CaZn12 (space group #139) was studied in r²SCAN, where its enthalpy of formation equals -0.15 eV atom⁻¹.

Within r²SCAN, RuNb8Mo3O32 (space group #1) is found to have an enthalpy of formation of -2.45 eV atom⁻¹.

Ca4Ga2N (space group #141) was studied in r²SCAN, where its enthalpy of formation equals -0.69 eV atom⁻¹.

Within r2SCANh, Ag8GaRh7S16 (space group #12) is found to have an enthalpy of formation of -0.55 eV atom⁻¹.

Sr3W2O9 (space group #15) was studied in r²SCAN, where its enthalpy of formation equals -2.92 eV atom⁻¹.

DyAl3C3 (space group #194) was studied in r²SCAN, where its enthalpy of formation equals -0.44 eV atom⁻¹.

Within r²SCAN, ordered Ba0.2Sr0.4Ca0.4F2 (space group #139) is found to have an enthalpy of formation of -4.20 eV atom⁻¹.

Within r²SCAN, Nb2GaC MAX phase (space group P63/mmc) is found to have an enthalpy of formation of -0.61 eV atom⁻¹.